Q: What does r2SCAN+rVV10 give for a Cl atom (bonded to Al; Cl-Al 2.18 Å) of intact adsorbed Al2Cl6 on clean Cu(111) (adsorption density 1.14 nm⁻²) (remark: partly dissociated, with a bond stretched by over 18%; at best metastable, as a reacted form is lower)?
A: The height above the adsorbate-free surface's top heavy atom is 2.8 Å.

Q: What does r2SCAN+rVV10 give for a Zr atom (bonded to 3 N and 5 C, and to 2 O of the surface) of intact adsorbed ZrCp(NMe2)3 on bare monoclinic HfO2(-111) (coverage 0.76 per nm²)?
A: The height above the adsorbate-free surface's top heavy atom is 1.8 Å.